When tetragonal SrRh2Sn2 (I4/mmm, #139) is calculated with DFT-r2SCAN (remark: metallic, and in good metals electrons carry most of the heat), the κ_e (Wiedemann–Franz, 300 K) is 41 W/(m·K), the Pugh ratio (K/G) is 2.13, the v_l is 4.16 km/s, the transverse speed of sound is 2.23 km/s, the average speed of sound is 2.49 km/s, the Debye temperature is 262 K and the minimum lattice contribution to the thermal conductivity is 0.60 W/(m·K).

When orthorhombic Ti4Ru3Al (Pmmm, #47) is calculated with DFT-r2SCAN (remark: metallic, and in good metals electrons carry most of the heat), the κ_e (Wiedemann–Franz, 300 K) is 24 W/(m·K), the Pugh ratio (K/G) is 2.18, the v_l is 6.60 km/s, the transverse speed of sound is 3.52 km/s, the average speed of sound is 3.93 km/s, the Debye temperature is 477 K and the minimum lattice contribution to the thermal conductivity is 1.3 W/(m·K).

When A15 W3Si (Pm-3n, #223) is calculated with DFT-r2SCAN (remark: metallic, and in good metals electrons carry most of the heat), the κ_e (Wiedemann–Franz, 300 K) is 52 W/(m·K), the Pugh ratio (K/G) is 1.95, the v_l is 5.56 km/s, the transverse speed of sound is 3.07 km/s, the average speed of sound is 3.42 km/s, the Debye temperature is 414 K and the minimum lattice contribution to the thermal conductivity is 1.1 W/(m·K).

When HfCoGa5 (P4/mmm) is calculated with DFT-r2SCAN (remark: metallic, and in good metals electrons carry most of the heat), the κ_e (Wiedemann–Franz, 300 K) is 45 W/(m·K), the Pugh ratio (K/G) is 2.00, the v_l is 4.79 km/s, the transverse speed of sound is 2.62 km/s, the average speed of sound is 2.92 km/s, the Debye temperature is 348 K and the minimum lattice contribution to the thermal conductivity is 0.89 W/(m·K).

We ran DFT-r2SCAN on rhombohedral Y2VIr3 (R-3m, #166) (remark: metallic, and in good metals electrons carry most of the heat) and found that its κ_e (Wiedemann–Franz, 300 K) is 43 W/(m·K), its Pugh ratio (K/G) is 2.47, its v_l is 4.77 km/s, its transverse speed of sound is 2.44 km/s, its average speed of sound is 2.74 km/s, its Debye temperature is 313 K and its minimum lattice contribution to the thermal conductivity is 0.79 W/(m·K).

When BaMgAu2Si2 (P-3m1) is calculated with DFT-r2SCAN (remark: metallic, and in good metals electrons carry most of the heat), the electronic thermal conductivity at 300 K from the Wiedemann–Franz law (PBEsol) is 18 W/(m·K), the Pugh ratio (K/G) is 2.00, the v_l is 4.08 km/s, the transverse speed of sound is 2.23 km/s, the average speed of sound is 2.49 km/s, the Debye temperature is 266 K and the minimum lattice contribution to the thermal conductivity is 0.61 W/(m·K).

We ran DFT-r2SCAN on τ-Zr2Ni21B6 (remark: metallic, and in good metals electrons carry most of the heat) and found that its κ_e (Wiedemann–Franz, 300 K) is 27 W/(m·K), its Pugh ratio (K/G) is 2.65, its v_l is 6.54 km/s, its transverse speed of sound is 3.28 km/s, its average speed of sound is 3.68 km/s, its Debye temperature is 508 K and its minimum lattice contribution to the thermal conductivity is 1.6 W/(m·K).

When Ta2NbC3 (Immm) is calculated with DFT-r2SCAN (remark: metallic, and in good metals electrons carry most of the heat), the κ_e (Wiedemann–Franz, 300 K) is 33 W/(m·K), the Pugh ratio (K/G) is 1.45, the v_l is 7.21 km/s, the transverse speed of sound is 4.32 km/s, the average speed of sound is 4.78 km/s, the Debye temperature is 637 K and the minimum lattice contribution to the thermal conductivity is 1.8 W/(m·K).

We ran DFT-r2SCAN on Cu7Ag (P4/mmm) (remark: metallic, and in good metals electrons carry most of the heat) and found that its κ_e (Wiedemann–Franz, 300 K) is 340 W/(m·K), its Pugh ratio (K/G) is 3.05, its v_l is 4.82 km/s, its transverse speed of sound is 2.30 km/s, its average speed of sound is 2.59 km/s, its Debye temperature is 335 K and its minimum lattice contribution to the thermal conductivity is 0.99 W/(m·K).

We ran DFT-r2SCAN on hexagonal TiReSi (P-62m, #189) (remark: metallic, and in good metals electrons carry most of the heat) and found that its κ_e (Wiedemann–Franz, 300 K) is 13 W/(m·K), its Pugh ratio (K/G) is 1.66, its v_l is 6.49 km/s, its transverse speed of sound is 3.75 km/s, its average speed of sound is 4.16 km/s, its Debye temperature is 511 K and its minimum lattice contribution to the thermal conductivity is 1.3 W/(m·K).

When hexagonal Sc5Ge3 (P63/mcm, #193) is calculated with DFT-r2SCAN (remark: metallic, and in good metals electrons carry most of the heat), the κ_e (Wiedemann–Franz, 300 K) is 8.5 W/(m·K), the Pugh ratio (K/G) is 1.25, the v_l is 6.41 km/s, the transverse speed of sound is 3.99 km/s, the average speed of sound is 4.40 km/s, the Debye temperature is 481 K and the minimum lattice contribution to the thermal conductivity is 1.1 W/(m·K).

When Sc2O (P-3m1) is calculated with DFT-r2SCAN (remark: metallic, and in good metals electrons carry most of the heat), the κ_e (Wiedemann–Franz, 300 K) is 13 W/(m·K), the Pugh ratio (K/G) is 1.48, the v_l is 7.46 km/s, the transverse speed of sound is 4.44 km/s, the average speed of sound is 4.92 km/s, the Debye temperature is 588 K and the minimum lattice contribution to the thermal conductivity is 1.5 W/(m·K).

When cubic Zr3Al (Pm-3m, #221) is calculated with DFT-r2SCAN (remark: metallic, and in good metals electrons carry most of the heat), the κ_e (Wiedemann–Franz, 300 K) is 20 W/(m·K), the Pugh ratio (K/G) is 1.73, the v_l is 5.52 km/s, the transverse speed of sound is 3.15 km/s, the average speed of sound is 3.50 km/s, the Debye temperature is 378 K and the minimum lattice contribution to the thermal conductivity is 0.86 W/(m·K).

We ran DFT-r2SCAN on LiPd (P-6m2) (remark: metallic, and in good metals electrons carry most of the heat) and found that its electronic thermal conductivity at 300 K from the Wiedemann–Franz law (PBEsol) is 200 W/(m·K), its Pugh ratio (K/G) is 2.47, its v_l is 4.44 km/s, its transverse speed of sound is 2.28 km/s, its average speed of sound is 2.55 km/s, its Debye temperature is 317 K and its minimum lattice contribution to the thermal conductivity is 0.87 W/(m·K).

We ran DFT-r2SCAN on rhombohedral Zr3O (R-3c, #167) (remark: metallic, and in good metals electrons carry most of the heat) and found that its κ_e (Wiedemann–Franz, 300 K) is 13 W/(m·K), its Pugh ratio (K/G) is 2.19, its v_l is 5.80 km/s, its transverse speed of sound is 3.09 km/s, its average speed of sound is 3.45 km/s, its Debye temperature is 392 K and its minimum lattice contribution to the thermal conductivity is 0.97 W/(m·K).

When orthorhombic BaCuInSn2 (Imm2, #44) is calculated with DFT-r2SCAN (remark: metallic, and in good metals electrons carry most of the heat), the κ_e (Wiedemann–Franz, 300 K) is 27 W/(m·K), the Pugh ratio (K/G) is 1.89, the v_l is 3.58 km/s, the transverse speed of sound is 1.99 km/s, the average speed of sound is 2.22 km/s, the Debye temperature is 221 K and the minimum lattice contribution to the thermal conductivity is 0.47 W/(m·K).